Calculated properties

transition-state theory on RPBE with PBEsol's prefactor predicts that a single Co adatom on one pseudomorphic layer of Ni grown on Ru(0001) (remark: not checked against measurements; it's partly embedded in the top layer; the added element's arrangement is assumed; the prefactor is assumed, and may be tenfold off) has an atomic exchange rate per path, adatom with surface atom, at 25 °C of 27000 s⁻¹, an atomic exchange rate per path, adatom with surface atom, at 100 °C of 1.2e+06 s⁻¹, an atomic exchange rate per path, adatom with surface atom, at 250 °C of 9.6e+07 s⁻¹ and an atomic exchange rate per path, adatom with surface atom, at 400 °C of 1.1e+09 s⁻¹.
ωB97M-V/SMD//B3LYP-D4 with no outer waters predicts that Pt(OH)₄²⁻ (aq) (square-planar geometry, singlet state) has an E_HOMO of -7.567 eV, a LUMO energy (may be a diffuse state) of 1.099 eV, a continuum solvation energy of -948.4 kJ mol⁻¹ and a μ (center-of-mass origin) of 0.08 D.